Computed values

* Ir(CH2CHCH2)3/(CH3)2NNH2 thermal ALD process for Ir on Ir(111), doses: 10 Pa for 2 s then 100 Pa for 10 s, with 5 s purges: a mean-field microkinetic model on optB88-vdW//rev-vdW-DF2 (worse than guessing on published processes) (remark: this model missed its lab check; the precursor already loosens a ligand as it lands; the model has no sink for the precursor's carbon, so any that stays limits growth; unlimited, CVD-like growth from an endless supply of gas, with solid C favoured) net Ir growth per cycle (400 °C) 2.1 atoms/nm²
* elemental ruthenium (Ru) [P63/mmc, No. 194], substitutional Ir on the Ru site at a prismatic ⟨a⟩ edge dislocation, Burgers vector 1/3⟨11-20⟩, line along [0001], glide plane (1-100), one defect per 8.5 Å of line: GGA-PBEsol distance from Ir to its nearest atom (at the core) 2.67 Å, Löwdin charge of Ir (at the core) 0.23 e, distance of its best site from the core's centre 4.2 Å, excess Voronoi volume of its best site in the clean core 10.6 %
* Te-doped polar orthorhombic ZrO2 (Pca2₁) with Te on 12.5% of cation sites, stress-free, one quasi-random Zr28Te4O64 cell: GGA-PBEsol (remark: not checked against measurements) lattice constant a 5.308 Å, lattice constant b 5.081 Å, lattice constant c 5.085 Å
* Sn-doped polar orthorhombic HfO2 (Pca2₁) with Sn on 18.8% of cation sites, stress-free, one quasi-random Hf26Sn6O64 cell, uniform polarization reversal through the tetragonal structure: r2SCAN+rVV10 (remark: not checked against measurements; the tetragonal structure is distorted) switching barrier 70.3 meV per formula unit, energy of the reversed state relative to the start, with the dopants left in place 1.0 meV per formula unit, spontaneous polarization (half the charge switched along c) 48.4 μC/cm²
* zincblende aluminium antimonide, Mg replacing Al, in the growth that favours it most, with chemical potentials relative to the elements of -0.82 eV for Mg and -0.48 eV for Al: r2SCAN+rVV10 with HSE06 band edges (remark: not checked against measurements) formation energy with Fermi level at valence band top (charge -1) 1.17 eV, formation energy with Fermi level in mid gap 0.30 eV
* scission of surface-bound CH2C into surface-bound CH2 and a carbon adatom on the N/Ti termination of TiN(100): r2SCAN+rVV10//rev-vdW-DF2 (remark: the same calculation in rev-vdW-DF2 missed its lab check; the surface itself rearranges; only an estimate, as no saddle converged; the top lies below the separated reactants or products) activation barrier from the adsorbed reactant 1.64 eV
* the reaction CHCHCHCHC* + O* → CHCCHCHC* + OH* on W(110): harmonic transition-state theory on rev-vdW-DF2 (remark: this method missed its lab check on barriers) log10 of the forward rate constant in s⁻¹ (200 °C, per site at unit coverages) -1.6, log10 of the forward rate constant in s⁻¹ (300 °C, per site at unit coverages) 0.9, log10 of the forward rate constant in s⁻¹ (400 °C, per site at unit coverages) 2.8, log10 of the backward rate constant in s⁻¹ (300 °C, per site at unit coverages) 4.7
* reactant complex of the gas-phase reaction Ru(chd)(CO)2 + Si(NH2)4 → RuH(NHSi(NH2)3)(chd)(CO)2, singlet; second reactant: a molecular model of an amino group; surface modeled: silicon nitride; chd: 1,3-cyclohexadiene: ωB97X-D3(BJ) H-N distance (bond that the reaction breaks) 1.01 Å, H-N Mayer bond order (bond that the reaction breaks) 0.92, Ru-H distance (bond that the reaction forms) 2.71 Å, Ru-H Mayer bond order (bond that the reaction forms) 0.04, Ru-N distance (bond that the reaction forms) 2.26 Å, Ru-N Mayer bond order (bond that the reaction forms) 0.37
* glassy Si2N2O, one He atom, at one cell's bottleneck, in a ring of 6 Si, 4 N and 2 O atoms, centred 1.88 Å from the nearest atom of the undisturbed glass, closest contact He to O 2.02 Å, at the transition state: r2SCAN+rVV10 (remark: a learned potential made the glass) Bader charge of He -0.05 e, largest displacement of an atom of the glass 0.14 Å, strain energy of the glass 0.15 eV
* amorphous InGaZnO4 generated with a cooling rate of 3 K/ps, Ga atom (bonded to 5 O; 3.75 Å from the defect) at an O vacancy (charge +2; the missing O was bonded to 3 In; nearest metals In at 1.9 Å, In at 2.3 Å, In at 2.3 Å, Ga at 3.0 Å and Ga at 3.5 Å): LAK on r2SCAN geometries (remark: such values missed their lab check; a learned potential made the glass) quadrupole coupling C_Q of ⁷¹Ga 6.4 MHz
* [MoO2(H2PO4)2(OH)(H2O)]- in aqueous media, octahedral, singlet, ligand bound by 2 phosphoryl O, protonated at phosphoryl O ×4; ligand, in any protonation state: phosphate: B3LYP-D4/C-PCM with 12 explicit outer waters mean bond length from Mo to the ligand's phosphoryl O 2.066 Å, mean bond length from Mo to oxo 1.712 Å, mean bond length from Mo to hydroxide 1.920 Å, mean bond length from Mo to water 2.341 Å, number of hydrogen bonds donated to the outer waters 5, number of hydrogen bonds accepted from the outer waters 6
* amorphous indium gallium zinc oxide with an atomic ratio of In:Ga:Zn = 5:1:6, Ga atom (bonded to 4 O; 3.90 Å from the defect) at interstitial H (charge +1; as a hydroxyl; nearest metals Zn at 2.5 Å, Zn at 2.6 Å, In at 2.7 Å, In at 3.0 Å and Zn at 3.3 Å): r²SCAN (remark: not checked against measurements; a learned potential made the glass; without the cell's charged background, about 0.2 eV higher per unit of positive charge; with the core hole its sign may differ) initial-state Ga 1s binding-energy shift (relative to its element's mean in the defect-free film) -0.24 eV, initial-state Ga 1s binding-energy shift (relative to the same atom without the defect) -0.07 eV